First-principles data

We ran r²SCAN on the (11-23) surface of GaCl3 (space group R-3c) and found that its surface energy is 0.1 J/m². When a (111)-oriented surface of cubic titanium(IV) oxide (TiO$_2$) (space group Pn-3m, #224) is calculated with r²SCAN, the surface energy is 0.3 J/m². Experiment gives TiO2 (rutile, P42/mnm) a mean surface energy of 2.2 J/m² (calorimetry).